First-principles data

Calculations on the reaction Hf(MeCp)2Me2 → Hf(MeCp)2Me* + Me* (Hf(MeCp)2Me2 = dimethylbis(methylcyclopentadienyl)hafnium) at a full inhibitor layer of butanethiol (bound by BuSH → C4H9S* + ½ H2; 6.1 per nm²) on clean Cu(111) (1.48 nm² cell, gas at 10 Pa) with transition-state theory on rev-vdW-DF2//r2SCAN+rVV10 (remark: not checked against measurements; a higher saddle may lie on the way; a product has no bond to the surface, and might desorb; a surface atom is drawn up, over an unknown barrier; from a constrained structure, not a true saddle; the top may be a constrained point on the way into the layer; with estimated vibrations) yield a log10(k_rev/s⁻¹) at 250 °C of 1.0.
With transition-state theory on optB88-vdW//r2SCAN+rVV10, we obtain for the reaction Ru(tmm)(CO)3 → Ru(tmm)(CO)2* + CO* (Ru(tmm)(CO)3 = tricarbonyl(trimethylenemethane)ruthenium) at a full inhibitor layer of pentanenitrile (bound by BuCN → C5H8N* + ½ H2; 2.8 per nm²) on TiN (100), bare (1.78 nm² cell, gas at 10 Pa) (remark: not checked against measurements; from a constrained structure, not a true saddle; with estimated vibrations) a log10(k_rev/s⁻¹) at 250 °C of 3.5.
With transition-state theory on rev-vdW-DF2//r2SCAN+rVV10, we obtain for the reaction MoO2Cl2 → MoOCl2* + O* at a full inhibitor layer of ethanol (bound by EtOH → C2H5O* + ½ H2; 6.7 per nm²), less one molecule per cell, on clean W(110) (1.48 nm² cell, gas at 10 Pa) (remark: not checked against measurements; from a constrained structure, not a true saddle; other bonds change too; the reference layer relaxed to a lower form; the top may be a constrained point on the way into the layer; the top of the way in, as none of the reaction's own was located; with estimated vibrations) a log10(k_rev/s⁻¹) at 400 °C of -7.4.
Calculations on the reaction [C4H9S]* + MoO2Cl2 → Cl* + [C4H9S]MoO2Cl at a full inhibitor layer of butanethiol (bound by BuSH + F* → C4H9S* + HF; 4.2 per nm²), less one molecule per cell, on amorphous HfO₂ with 6.7 × 10¹⁴ F atoms/cm² (1.19 nm² cell, gas at 10 Pa) with transition-state theory on optB88-vdW//r2SCAN+rVV10 (remark: not checked against measurements; from a constrained structure, not a true saddle; one patch of a glass that a learned potential made; other bonds change too; the slab has a lower form; the true top may be higher; with estimated vibrations) yield a log10(k_rev/s⁻¹) at 400 °C of 9.4.
Calculations on the reaction Mo(cht)(CO)3 → Mo(cht)(CO)2* + CO* (Mo(cht)(CO)3 = tricarbonyl(cycloheptatriene)molybdenum) at a full inhibitor layer of acetic acid (bound by AcOH → C2H3O* + O* + ½ H2; 3.9 per nm²) on bare Mo(110) (1.54 nm² cell, gas at 10 Pa) with transition-state theory on rev-vdW-DF2//r2SCAN+rVV10 (remark: not checked against measurements; a spectator ligand has slipped on or left its metal; a structure isn't fully relaxed; from a constrained structure, not a true saddle; the top may be a constrained point on the way into the layer; with estimated vibrations) yield a log10(k_rev/s⁻¹) at 250 °C of 2.8.
With transition-state theory on rev-vdW-DF2//r2SCAN+rVV10, we obtain for the reaction [C6H6N]* + MoCl5 → Cl* + [C6H6N]MoCl4* at a full inhibitor layer of aniline (bound by aniline → C6H6N* + ½ H2; 3.3 per nm²) on clean Ru(101̄0) (0.92 nm² cell, gas at 10 Pa) (remark: not checked against measurements; each molecule is taken to wait as the bound ion; its electronic state is in doubt; r2SCAN+rVV10's magnetism here may be an artefact; with estimated vibrations) a log10(k_rev/s⁻¹) at 400 °C of 9.6.
Calculations on the reaction Ru(PhEt)(Et-chd) → Ru(PhEt)* + Et-chd (Ru(PhEt)(Et-chd) = (1-ethyl-1,4-cyclohexadiene)(ethylbenzene)ruthenium) on amorphous Si3N4 with 4.3 F and 4.3 NH per nm² (1.16 nm² cell, gas at 10 Pa) with transition-state theory on HSE06-D3(BJ)//r2SCAN+rVV10 (remark: r2SCAN+rVV10 missed its lab check on sticking probabilities; a higher saddle may lie on the way; a lower path may exist; an approximate top, which may be no true saddle; its edge-sharing tetrahedra may be unusually reactive; one patch of a glass that a learned potential made; the slab has a lower form) yield a log10(k_rev/s⁻¹) at 250 °C of -0.1 and a log10 of the reaction probability per surface collision at 250 °C of -14.7.